Simulation summary

With DFT (PBEsol), we obtain for a (112̄0) slab of O6 Sn1 V2 (No. 162) (7.3 Å film) an ionization energy of 6.01 eV.
Calculations on Ir2Co3 (I4/mmm) with DFT (PBEsol) yield a D(E) averaged from about 0.4 eV below to about 0.4 eV above EF of 1.213 states/eV per atom, a spin polarisation of the electronic states near the Fermi level of -28.66 % and a largest single-site spin moment (m_max) of 1.746 μB.
Calculations on a (100) slab of Ge2 Ta1 Zr2 (No. 127) (10.4 Å film) with r²SCAN+SOC yield a surface energy σ of 2.46 J m⁻².
With optB88-vdW, we obtain for a neutral Pt-on-Ir antisite (site 3 of 3) in Ir5 Mo2 Pt1 (No. 38) (32-atom cell) a D(E) averaged from about 0.4 eV below to about 0.4 eV above EF of 0.801 states/eV per atom.
Calculations on a freestanding sheet of Cd2 H2 O3 (No. 164) (2 layers) with HSE06+D3 yield an ionization energy of 4.64 eV.
Calculations on the (101) surface of CaNi4Si2 (I4/mcm) (12.7 Å film) with DFT (r2SCAN) yield a nearest-neighbor distance averaged over all atoms of 2.380 Å, a film thickness t from the outermost nuclear positions of 12.08 Å and a closest atom–atom distance of 2.271 Å.
With HSE12s, we obtain for WTi2VC4 (R3m) a calculated bandgap energy of 0.00 eV.
With DFT (r2SCAN), we obtain for a (112̄0) slab of Ba6 Pd2 Zn1 (No. 162) (7.9 Å film) a nearest-neighbor distance averaged over all atoms of 3.054 Å, a film thickness t from the outermost nuclear positions of 6.278 Å and a closest atom–atom distance of 2.973 Å.